cubic Ca4SO3 [Pm-3m] by GGA-PBEsol → ρ_calc 3.082 g/cc, average nearest-neighbor distance 2.530 angstrom, length of lattice vector a 5.060 angstrom, average nearest-neighbor distance around O (CN = 6) 2.530 angstrom, average nearest-neighbor distance around S (CN = 6) 2.530 angstrom
GaAu [P4/nmm] by SCAN (remark: doubtful) → mean magnitude of the group velocity on the Fermi surface 9.073 10⁵ m/s